Crystal, Symmetry, Theory, ΔH_f [eV/atom]
yttrium gallium aluminum nitride (YGa3Al2N6), #115, PET-OMAD-S (machine-learned potential), -0.97